Simulation summary

With GGA-PBE, we obtain for tetragonal NaLaTi2O6 (I-42m) a formation enthalpy of -3.03 eV per atom. Calculations on hcp Pd (P6_3/mmc) with GGA-PBE yield an elastic stiffness c13 of 120.8 GPa, an elastic stiffness c33 of 250.3 GPa and an elastic stiffness c44 of 26.01 GPa. Calculations on RuNi (P4/mmm) (-1.5% uniaxial strain along [100]) with WC yield a calculated band gap of 0.00 eV. With r²SCAN, we obtain for Hf2ZrSiO8 (I-4m2) (+1.5% biaxial strain in the (001) plane) an atomic volume of 12.2 Å3/atom. Calculations on monoclinic Mo12Pt2AgAl (P2/m) (-3% biaxial strain in the (010) plane) with LDA yield a calculated band gap of 0.00 eV. With PET-OMAD-S (machine-learned potential), we obtain for cubic K2TaSbO6 (Fm-3m) (remark: without LO-TO splitting) a top zone-centre optical mode of 855 cm⁻¹. When WO3 (P21/c) is measured, the band gap is 2.7 eV (indirect). With HSE06, we obtain for tetragonal WO3 (P4/nmm) a calculated band gap of 1.70 eV. Experimentally, Pt (fcc, Fm-3m) has a shear modulus of 61 GPa and a Young's modulus of 173 GPa. With PET-OMat-S (machine-learned potential), we obtain for hcp Pt (P6_3/mmc) a G_H of 29.17 GPa, a VRH-averaged elastic modulus E of 84.21 GPa, an elastic stiffness c11 of 285.2 GPa, an elastic stiffness c12 of 237.8 GPa, an elastic stiffness c13 of 212.8 GPa and an elastic stiffness c33 of 329.0 GPa.